DFT results

1. hexagonal MoN₂ (molybdenum dinitride) (#194), niobium at the molybdenum position (NbMo), substitution level 1/8: SCAN (remark: doubtful: it includes the strain energy of another functional's geometry) substitution energy -0.47 eV
2. trigonal ordered Zr₀.₅Ti₀.₅N (#156), niobium at the zirconium position (NbZr), substitution level 1/9: LAK (remark: doubtful: it includes the strain energy of another functional's geometry) substitution energy 1.31 eV
3. Hf3ZrS5Se3 (Pm), Cl substituting for S (site 3 of 5), 1 in 10: GGA-PBE (remark: doubtful: it includes the strain energy of another functional's geometry) substitution energy -0.11 eV
4. hexagonal As3 Ga1 Ti2 (#187), beryllium at the gallium position (BeGa), substitution level 1/4: GGA-PBE substitution energy 0.46 eV